formula & system & theory & remark & result \\
\hline
near-interface carbon interstitial in SiO$_{2}$/4H-SiC(1$\bar{1}$00) & 3.9 Å into the 4H-SiC from interface 1, bonded to 1 C + 2 Si at charge +2, bonded to 1 C + 3 Si at charge -2 & HISS & one site in one model; the same calculation in HSE06 missed its lab check & effective correlation energy U_eff at charge state +1 0.76 eV; effective correlation energy U_eff at charge state 0 1.07 eV; effective correlation energy U_eff at charge state -1 0.53 eV \\
peroxide center from intrinsic hole trapping (q = +2) in InGaZnO$_{4}$ quenched to the amorphous state at 3 K/ps & on atoms within a few Å of an O site at the top of the valence band, originally bonded to Ga at 1.86 Å, Zn at 1.88 Å, In at 2.10 Å, Zn at 2.15 Å & HSE & a learned potential made the glass; not checked against measurements, and a related check on crystals missed; a single hole may be bound too weakly; one site in one model & correlation energy U -1.22 eV \\